First-principles data

According to HSE, a Pb atom occupying a Mn lattice site (Pb_Mn) in MnCo2Al (Fm-3m) (25% Pb-doped) has a DOS within ~0.4 eV of E_F of 0.475 states/eV per atom, an electron spin polarization in an energy window around E_F of -48.08 %, a net spin magnetic moment per cell of 24.09 μB and a highest spin moment of any atom of 3.946 μB.

According to LDA, a (010)-oriented surface of CaBiO2Cl (P21/m) (film thickness 8.2 Å) has a CBM depth below vacuum of 3.1 eV.

According to r2SCAN+rVV10, Fe substituting for Si in BaSi2 (P6/mmm) (1 in 24) has a substitution energy of 0.0 eV.

At the LDA level, vanadyl trifluoride (Cmc21) (remark: doubtful: it includes the strain energy of another functional's geometry) shows a ΔE_f of -2.8 eV per atom.

At the SevenNet-l3i5 (machine-learned potential) level, Ni3MoAl2B4 (Cm) (remark: doubtful: it relaxed to a cell whose proportions differ from the given one's by over 8%) shows a Hill-averaged shear modulus G_H of 63.84 GPa, a polycrystalline Young's modulus (Hill) of 172.4 GPa, an ω_max(Γ) of the simulation cell of 879.0 cm⁻¹, a formation energy referenced to the Cmmm phases of Ni2AlB2 and Mo2AlB2 of 15.49 meV atom⁻¹, a Poisson's ratio ν_H in the Hill approximation of 0.350 and a longitudinal wave velocity of the polycrystalline aggregate of 6.710 km s⁻¹.

According to MACE-MPA-0 (machine-learned potential), a (001)-oriented surface of TiNb4C4 (I4/m) (film thickness 8.9 Å) has a surface energy γ of 2.0 J/m2.

According to r²SCAN, YAuO2 (R-3m) has a ΔE_f of -2.5 eV per atom.

According to GGA-PBEsol, a neutral missing Si atom (V_Si) in Y2TiNbSi2 (P-4m2) (cell size N_atoms = 24) has a DOS within ~0.4 eV of E_F of 0.929 states/eV per atom, an electron spin polarization in an energy window around E_F of 4.09 %, a net spin magnetic moment per cell of 2.388 μB and a highest spin moment of any atom of 0.150 μB.

According to HSE12s, a (100)-oriented surface of Tl2PdHgCl6 (C2/m) (film thickness 10.3 Å) has a calculated band gap E_g of 3.3 eV.

At the r²SCAN level, Ga7AlAs8 (Cmm2) shows a calculated largest energy gap near the Fermi level of 1.156 eV and a calculated HOMO-LUMO gap of 1.156 eV.

According to HSE12s, Co3Zn (P-6m2) has a calculated band gap E_g of 0.0 eV.

At the LDA level, an ultrathin sheet of WMoS4 (Pc) (layer count 1) shows a m_h* (harmonic average over directions) of 0.490 m_e.

At the HSE level, a (100)-oriented surface of Cs2NiH4 (I4/mmm) (film thickness 12.2 Å) shows a CBM depth below vacuum of 1.4 eV.

According to GGA-PBEsol, Rb2PdBrCl2I (Amm2) has an effective mass of electrons of 0.67 m_e.

According to r2SCAN+D3(BJ), neutral antisite B on the Be sublattice (B_Be) (site 1 of 2) in Be2H4BNO3F2 (R3) (52-atom cell, chemical potentials of the pure elements) has a defect formation energy of 5.4 eV.

At the r²SCAN level, a (001)-oriented surface of La2CrO6 (C2/c) (film thickness 8.0 Å) shows a CBM depth below vacuum of 2.9 eV.